monoclinic SnHf$_{3}$O$_{8}$ in No. 3
functional: r2SCAN (on a learned potential's structures, which DFT didn't relax again where its forces were small, with any size correction from that potential's own relaxations)
copper interstitial migration energy along the most favorable pathway: 0.428 eV